First-principles data

Task: estimate the r2SCAN+rVV10 result for SiTeSe in P21/c.
Answer: atomic volume 32.9 Å^3/atom

Task: estimate the DFT (r2SCAN) result for NiSb2O6 in P42/mnm (start: r²SCAN).
Answer: Eg (r2SCAN starting point of G0W0) 1.14 eV

Q: What does r2SCAN+rVV10 give for Pb5Se4Cl2 in C2/m?
A: The formation energy per atom is -0.83 eV/atom.

Q: What does AMSET (on r2SCAN's bands) give for ordered Mg0.25Zn0.75Se in Pmn21?
A: The electron mobility μn in the solar cell is 316.1 cm²/(V s) and the hole drift mobility in the PV cell is 20.5 cm²/(V s).

Q: What does r2SCAN+U give for Fe21Ti9O40 in P1?
A: The highest magnetic moment on any atom is 3.73 μ_B, the magnetization is 0.99 T and the energy advantage of parallel spin alignment over the best alternative arrangement is -42 meV per magnetic atom.

Task: estimate the r2SCAN+U result for Cu3Be2O5 in P42/mmc.
Answer: B0 188 GPa

Task: estimate the r2SCAN result for AuAlWO6 in P222.
Answer: atomic volume 11.2 Å^3/atom

Q: What does r2SCAN+rVV10 give for Sr3Ag2Hg2P4 in P-3m1?
A: The G is 33 GPa and the modulus of elasticity is 84 GPa.

Q: What does PBEsol+DMFT at 600 K with a fixed double counting, paramagnetic give for LiSr4CuNi2N4 in Fmmm?
A: The charge gap of the paramagnetic DMFT solution is 0.0 eV, the DMFT quasiparticle mass enhancement m*/mb is 1.70, the γ_DMFT per f.u. is 11.9 mJ/(mol K²), the maximum instantaneous local moment along a single axis (DMFT) is 1.08 μ_B and the DMFT long-time local moment along one axis in the paramagnetic state, maximum over sites is 0.30 μ_B.

Q: What does r2SCAN+rVV10 give for Mg2SnPBr3 in P4/nmm?
A: The net magnetic moment μ is 0.00 Bohr magnetons per atom.

Task: estimate the r2SCAN+U+rVV10 result for FeO(OH)·H2O in Cmc21.
Answer: formation energy per atom -1.21 eV/atom
As measured, Fe(OH)3 (phase not stated) has a formation enthalpy of -822.99 kJ/mol (298.15 K).

Q: What does r2SCAN give for a B2 CoGa(110) slab?
A: The WF is 4.85 eV.

Task: estimate the r2SCAN result for Mo2S5 in P1.
Answer: mass density 3.98 g/cm^3, decomposition energy (negative if stable) 4 meV/atom and atomization energy per atom 4.55 eV/atom

Task: estimate the HSE06 fit to orders, Monte Carlo result for La2NiMnO6 in P-62c (transition: Néel).
Answer: T_N (HSE06, fit to magnetic configurations) 246 K

Q: What does HSE06 give for Ca3NbO5 in C2/m?
A: The calculated minimum vertical gap between the valence and conduction bands is 1.61 eV and the mass density is 3.81 g/cm^3.

Q: What does r2SCAN give for CrIrGa in P-62m?
A: The net magnetic moment μ is 0.00 Bohr magnetons per atom.

Q: What does r2SCAN+U give for V3O4 in I41md?
A: The energy of the lowest non-altermagnetic order relative to the lowest altermagnetic order is 1.1 meV per magnetic atom.

Q: What does r2SCAN give for AgAlZrS4 in Imma?
A: The calculated minimum vertical gap between the valence and conduction bands is 0.86 eV.

Q: What does r2SCAN give for a Nb2V9SiB6(001) slab in P4/mcc?
A: The surface energy is 3.01 J m⁻².

Q: What does r2SCAN give for AuBO2 in P21/c?
A: The net magnetic moment μ is 0.00 Bohr magnetons per atom.

Q: What does r2SCAN give for Fe3AlIr2O9 in P63/mcm?
A: The G is 76 GPa and the modulus of elasticity is 204 GPa.

Q: What does r2SCAN give for a LiCd2AlTe4(100) slab in I-4?
A: The surface energy is 0.49 J m⁻².

Q: What does r2SCAN+rVV10 give for Bi2Sn3Te2S4 in R-3m (remark: without spin-orbit coupling)?
A: The calculated VBM–CBM gap is 0.09 eV.

Task: estimate the r2SCAN+U result for WO2 in Pmna.
Answer: E(trial's own order) − E(lowest order found, collinear or not) 0.0 meV per magnetic atom, stabilisation energy of non-collinear magnetic order at fixed crystal structure 0.0 meV per magnetic atom, energy gain of noncollinear order over the lowest collinear state 0.0 meV per magnetic atom, energy gain of noncoplanar order over the lowest coplanar or collinear state 0.0 meV per magnetic atom, energy of the FM state above the lowest magnetic order (collinear or noncollinear) 18 meV per magnetic atom and magnetization allowing for noncollinear spins 0.00 T

Task: estimate the r2SCAN+DMFT at 600 K result for Ba3Fe2Sc2Ge2O5 in I4/mmm (double counting: following, bands: r2scan, kelvin: 600).
Answer: spectral weight on magnetic ions normalised to the total at the poorer edge of the DMFT energy gap, assigned 0 if there is no gap or a broad band sets it 0.00 %

Task: estimate the r2SCAN+rVV10 result for RhTaMoO7 in P21212.
Answer: calculated minimum vertical gap between the valence and conduction bands 0.46 eV

Q: What does r2SCAN give for ZrVZn in Imm2?
A: The net magnetic moment μ is 0.00 Bohr magnetons per atom.

Q: What does r2SCAN give for Ga3Al10O17 in R-3m (remark: the magnetic order is undecided)?
A: The highest magnetic moment on any atom is 0.11 μ_B, the magnetization is 0.04 T and the magnitude of the spin polarization at the Fermi level is 90 %.

Task: estimate the PBEsol result for a NiPd2CuAu4(112) slab in P4/mmm.
Answer: WF 5.29 eV

Task: estimate the r2SCAN result for SrCrTiO6 in I4/mmm.
Answer: atomic volume 12.0 Å^3/atom

Q: What does r2SCAN give for YIn3N4 in Pnma?
A: The atomic volume is 16.4 Å^3/atom.

Q: What does r2SCAN+U give for MnO2 in P-31m?
A: The mass density is 5.32 g/cm^3.
Experiment gives MnO2 (phase not stated) a density of 5 g/cm³ (298 K).